DFT results

Crystal	Symmetry	System	Method	Remark	Result
Ag3In8Ga	P422	-	r²SCAN	-	bulk modulus B0 56 GPa
ordered ZnI2.5Cl0.5	C2/c	-	r2SCANh	-	calculated smallest valence-to-conduction band separation at the same k-point 2.86 eV; calculated band gap including spin-orbit coupling 2.65 eV; density 4.11 g/cc; energy above the lowest-energy combination of other phases 12 meV per atom
Sm7Mo7O30	R-3	-	r2SCAN+U	-	shear modulus of elasticity 62 GPa; elastic modulus 162 GPa
Y4BiTe3	Pm-3m	-	r2SCAN, for the best-conducting or the mean polarisation	above a zero of ε1 at 1.68 eV that is too damped to count	Epl of the lowest plasmon mode (best-conducting or average polarization) 15.61 eV
Sc4C3	I-43d	-	r²SCAN	-	shear modulus of elasticity 70 GPa; elastic modulus 176 GPa
Mg3H4O	Cmcm	(021) surface plane	r2SCAN+rVV10	-	E_surf 0.7 J/m²
iron diantimonide	Pnnm	(011) surface plane, NSP calculation	PBEsol	-	electron work function 4.4 eV
Na6CaPdSc2O8	P-1	-	HSE06	-	calculated band-gap energy 3.5 eV
Cu2PdO4	I41/a	-	r2SCAN+U	-	formation energy -0.5 eV/atom
Cs2DyAg3Te4	Pnma	(100) surface plane	r2SCAN+rVV10	-	E_surf 0.4 J/m²
TiVO4	C2/m	-	r2SCAN+U	-	bulk modulus B0 177 GPa
Be2AlF7	P312	-	r²SCAN	-	bulk modulus B0 58 GPa
Mg4Zr13O30	P-1	-	a fit to the RPA's screening (on r2SCAN's bands)	-	range-separation parameter 1.42 Å⁻¹
CuC2H6SeCl	P21/c	-	HSE06+D3	-	total magnetic moment per atom 0.0 μB per atom
Sc12C5S7	C2/m	-	r²SCAN	-	mean atomic volume 16 Å³/atom
AgCrVO3F3	Pnma	-	r2SCAN+U	-	maximum magnetic moment on an individual atom 2.37 μB; saturation magnetisation μ_0M_s 0.00 T; min(E_non-FM) − EFM -3.7 meV per magnetic atom
Zn7O6S	R3	-	r²SCAN	-	shear modulus of elasticity 40 GPa; elastic modulus 110 GPa
Mn2FeO3	I-4m2	-	r2SCAN+U	-	density 4.57 g/cc
W5Pd4Se	P4/mmm	-	r²SCAN	-	bulk modulus B0 232 GPa
Ti2O3F2	C2	-	r²SCAN	-	electron Fröhlich coupling constant α 7.47; Fröhlich coupling constant for holes 5.29; large hole polaron binding energy 465.3 meV; average LO phonon energy 82 meV; electronic dielectric constant used for the polaron calculation 4.65; zero-frequency permittivity ε(0) used in polaron modelling 39.9
Bi2TiO5	Cmc21	-	a fit to the RPA's screening (on r2SCAN's bands)	-	range-separation parameter 1.31 Å⁻¹
AgBiS2	P3121	-	Boltzmann equation in the hybrid HSE06	-	avg. phonon linewidth/frequency (300 K, BTE, HSE06) 44.00 %
BiAs3O6	P213	-	HSE06	-	calculated band-gap energy 4.5 eV
MgZn2N2	P-3m1	-	r²SCAN	-	formation energy -0.3 eV/atom